Computed values

1. SnPb3S2Se2, 2D form: PBEsol (remark: doubtful) valence band maximum below the vacuum level 4.51 eV
2. Bi3SbTe6, 2D form: PBE valence band maximum below the vacuum level 5.32 eV
3. TiS2, sheet, on the lattice of TiSe2: WC valence band maximum below the vacuum level 6.00 eV
4. ordered H2Mg0.5Cd0.5O2, 2D form, +2% biaxial strain in its plane: r²SCAN valence band maximum below the vacuum level 4.55 eV
5. SnO, 2D form: MS2 valence band maximum below the vacuum level 5.76 eV
6. GaSe, 2D form, -1.2% biaxial strain in its plane: PBEsol valence band maximum below the vacuum level 5.93 eV
7. GaHO2, 2D form: r2SCAN+D3(BJ) valence band maximum below the vacuum level 6.01 eV
8. As2ScSbSe2Te4, 2D form: PBE (remark: doubtful) valence band maximum below the vacuum level 5.46 eV
9. NiBr2, 2D form: PBEsol+U valence band maximum below the vacuum level 6.62 eV
10. WSSe, 2D form, +2% uniaxial strain along a shortest lattice vector: HSE06@PBE valence band maximum below the vacuum level 5.55 eV
11. CdCl2, sheet, +0.8% biaxial strain in its plane: LDA valence band maximum below the vacuum level 8.01 eV
12. GaSBr, sheet, +1% biaxial strain in its plane: PBEsol+SOC valence band maximum below the vacuum level 6.43 eV